DFT results

We ran transition-state theory on r²SCAN+rVV10 on MoO2Cl2 adsorbed on a full inhibitor layer of pyridine (bound by pyridine → C5H4N* + H*; 2.0 per nm²), less one molecule per cell, on OH-terminated a-MoO3 (4.1 OH/nm²) as a model for molybdenum native oxide (1.46 nm² supercell, gas pressure 10 Pa) (remark: not checked against measurements; a better pose may have been missed; its electronic state is in doubt; one patch of a glass that a learned potential made; with estimated vibrations) and found that its log10 of the equilibrium fractional coverage by the intact molecule, ignoring reactions (400 °C) is -5.3.